{"compound": "beta-silicon nitride", "system": "nearest-neighbor C_{Si}–Va_{N} pair, C1-symmetric defect with net charge -2", "method": "PBEsol at r2SCAN's lattice", "remark": "further local modes may be missing", "⟨d(C–N)⟩ over 2 N neighbors of the defect C [Å]": 1.450}